With mBJ, we obtain for Sr₃SnTe₄ in Pmm2, no. 25 an electron effective mass m* of 0.44 mₑ.
Calculations on CaInAlSe₄ in I-4, no. 82 (under biaxial strain of +2% in the (100) plane, other dimensions fixed) with LDA yield an electron effective mass m* of 0.28 mₑ.
With r²SCAN+D3(BJ), we obtain for C₂N₄O₄Se₃ in C2/c, no. 15 (constrained to the C₂N₄O₄S₃ lattice) an electron effective mass m* of 1.90 mₑ.
With r2SCAN, we obtain for Sr₂Lu₂O₅ in P4/mmm, no. 123 an electron effective mass m* of 0.39 mₑ.
With PBEsol, we obtain for ScAlTa2O8 in I-4 (remark: doubtful) an electron effective mass m* of 1.39 mₑ.
Calculations on C4H10Se in P21 (at 2 GPa) with mTASK yield an electron effective mass m* of 1.44 mₑ.
Calculations on W2MoSe4Te2 in P3m1 (+0.75% biaxial strain in the (0001) plane) with LDA (remark: doubtful) yield an electron effective mass m* of 0.52 mₑ.
Calculations on Mg₄S₂SeTe in P4/mmm, no. 123 with HLE17 yield an electron effective mass m* of 0.34 mₑ.